Calculated properties

Hydrogen diffusing interstitially in V2N [P-31m] was studied in r²SCAN+rVV10 on rescaled r²SCAN geometries (remark: not checked against measurements; reaching this path from the most stable site may cost more), where its energy barrier to diffusion parallel to the (001) plane uncorrected for zero-point vibrations equals 0.70 eV and its energy barrier to diffusion parallel to the (001) plane with zero-point vibrational energy from r2SCAN equals 0.75 eV.

Within RPBE on rescaled r²SCAN geometries, hydrogen diffusing interstitially in Al3Nb [I4/mmm] (remark: not checked against measurements) is found to have an energy barrier to diffusion parallel to the (001) plane uncorrected for zero-point vibrations of 0.50 eV and an energy barrier to diffusion parallel to the (001) plane with zero-point vibrational energy from r2SCAN of 0.51 eV.

H migration by the interstitial mechanism in Ta2C [P-3m1] was studied in r²SCAN (remark: not checked against measurements), where its energy barrier to diffusion parallel to the (001) plane uncorrected for zero-point vibrations equals 0.47 eV and its migration energy Em within the (001) plane including zero-point energy equals 0.44 eV.

Within r²SCAN, H migration by the interstitial mechanism in Ti2AlC [P63/mmc] (remark: not checked against measurements) is found to have an energy barrier to diffusion parallel to the (001) plane uncorrected for zero-point vibrations of 0.39 eV and a migration energy Em within the (001) plane including zero-point energy of 0.34 eV.

Within r²SCAN, nitrogen diffusing interstitially in Al3Ru2 [I4/mmm] (remark: not checked against measurements; reaching this path from the most stable site may cost more) is found to have an energy barrier to diffusion parallel to the (001) plane uncorrected for zero-point vibrations of 1.38 eV and a migration energy Em within the (001) plane including zero-point energy of 1.35 eV.

Within r²SCAN, oxygen diffusing interstitially in Al3Ni2 [P-3m1] (remark: not checked against measurements; a lower path may have been missed; reaching this path from the most stable site may cost more) is found to have an energy barrier to diffusion parallel to the (001) plane uncorrected for zero-point vibrations of 0.88 eV and a migration energy Em within the (001) plane including zero-point energy of 0.87 eV.

H migration by the interstitial mechanism in TiB2 [P6/mmm] was studied in r²SCAN+rVV10 on rescaled r²SCAN geometries (remark: not checked against measurements), where its energy barrier to diffusion parallel to the (001) plane uncorrected for zero-point vibrations equals 0.53 eV and its energy barrier to diffusion parallel to the (001) plane with zero-point vibrational energy from r2SCAN equals 0.51 eV.

Within PBEsol on rescaled r²SCAN geometries, C migration by the interstitial mechanism in TiAl3 [I4/mmm] (remark: not checked against measurements) is found to have an energy barrier to diffusion parallel to the (001) plane uncorrected for zero-point vibrations of 2.11 eV and an energy barrier to diffusion parallel to the (001) plane with zero-point vibrational energy from r2SCAN of 2.06 eV.

Within r²SCAN+rVV10 on rescaled r²SCAN geometries, hydrogen diffusing interstitially in AlTi2N [P63/mmc] (remark: not checked against measurements) is found to have an energy barrier to diffusion parallel to the (001) plane uncorrected for zero-point vibrations of 0.41 eV and an energy barrier to diffusion parallel to the (001) plane with zero-point vibrational energy from r2SCAN of 0.43 eV.